- RbK2Ag3As2 in R-3m: r2SCAN+rVV10 mass density 4.83 g/cc, E_hull (compound itself excluded from the hull) -15 meV/atom, cohesive energy of the solid 2.72 eV/atom
- CsCl-type IrGa: DFT-LDA TDDFT reflectance at 58.4 nm 13.8 %, TDDFT reflectance at 30.4 nm 1.56 %, TDDFT absorption depth at 58.4 nm 9.1 nm, TDDFT absorption depth at 30.4 nm 12.6 nm
- HfZrN2 in R-3m: r2SCAN meta-GGA plasma energy ħω_p (r2SCAN) 7.88 eV, line resistivity at 8 nm linewidth and 300 K (square cross-section, r2SCAN) 26.7 micro-ohm cm, electrical resistivity due to phonon scattering at 77 K, calculated with Ziman's formula and the r2SCAN functional 2.25 micro-ohm cm, Drude relaxation time at 300 K (r2SCAN) 4.2 fs, phonon-limited (1/ρ)(dρ/dT) at T = 300 K from r2SCAN 0.409 % per K, resistivity anisotropy ρ_max/ρ_min (r2SCAN) 1.22
- Ti3Te2 in I4/mmm: r2SCAN+D4 formation energy per atom -0.64 eV/atom
- LiSmMo2O8 in I-4: HSE06 hybrid DFT (remark: 4f moments left out) net magnetization 0.00 μB/atom
- PbSbTe3 in R3m: r2SCAN+rVV10 average volume per atom 32.9 Å³ per atom
- MnPtAl in P6_3/mmc: r2SCAN meta-GGA max. atomic moment 3.96 Bohr magnetons, volume magnetization μ_0M 1.05 T, abs((N_↑ − N_↓)/(N_↑ + N_↓)) at E_F 1 %, energy advantage of parallel spin alignment over the best alternative arrangement 5 meV per magnetic atom
- MgHg2Se3 in Imm2: r2SCAN meta-GGA mass density 6.47 g/cc, E_hull (compound itself excluded from the hull) 18 meV/atom, cohesive energy of the solid 2.35 eV/atom
- SrAl4O7(100) in C2/c: r2SCAN meta-GGA ionization energy 5.47 eV
- Y4Zr3O12 in P-1: HSE06 hybrid DFT a-axis lattice thermal conductivity at 300 K (BTE, HSE06) 6.14 W m⁻¹ K⁻¹, lattice thermal conductivity κ_b at 300 K from HSE06 BTE calculations 7.02 W m⁻¹ K⁻¹, BTE-predicted c-direction phonon thermal conductivity κ_ph at 300 K in HSE06 5.35 W m⁻¹ K⁻¹, Λ at κ_cum/κ_L = 0.5 (HSE06 phonon BTE, 300 K) 53.7 nm, isotropic average of κ_l at 300 K in the absence of isotopic disorder (HSE06 Boltzmann transport calculation) 6.25 W m⁻¹ K⁻¹, HSE06-BTE ratio of four-phonon to total scattering for heat-conducting modes at T = 300 K 3.7 %
- LaAgZnAs2 in P3m1: DD-r2SCANH with spin-orbit coupling difference between the lowest direct and fundamental band gaps (E_dir − E_g) in DD-r2SCANH 0.00 eV
- ScTi2N in Cmmm: r2SCAN+rVV10, from the optical spectrum free-carrier plasma energy 3.76 eV